At the PBEsol on HSE06 geometries level, a substitutional scandium impurity at the germanium site (Sc_Ge) in rutile GeO2 in P4_2/mnm, tetragonal (charge 0, spin 1/2, about Cs symmetry, nucleus: O with 3 Ge at 1.89 to 1.91 Å, 2.61 Å from the atom with the most spin, mean of 2 alike) shows an isotropic ¹⁷O hyperfine coupling a of -2.40 MHz, an axial ¹⁷O hyperfine coupling b (A∥ = a + 2b) of -6.80 MHz, a quadrupole coupling eQVzz/h of ¹⁷O of 7.01 MHz and a net spin on the atom (in its Voronoi cell) of 0.041 electrons.
According to HSE06, the sulfur–sulfur complex (S_O–S_O) in monoclinic Ga2O3 (charge +1, spin 1/2, on the O site with 3 Ga at a mean 1.91 Å and the O site with 3 Ga at a mean 1.91 Å, about Ci symmetry, nucleus: O with 4 Ga at 1.87 to 2.12 Å, 2.88 Å from the atom with the most spin, mean of 2 alike) (remark: this charge is never the stable one) has an isotropic ¹⁷O hyperfine coupling a of -10.2 MHz, an axial ¹⁷O hyperfine coupling b (A∥ = a + 2b) of -2.60 MHz, a quadrupole coupling eQVzz/h of ¹⁷O of -1.90 MHz, a field-gradient asymmetry η of 0.35, a net spin on the atom (in its Voronoi cell) of 0.015 electrons and a net s spin on the atom (in its PAW sphere) of 0.001 electrons.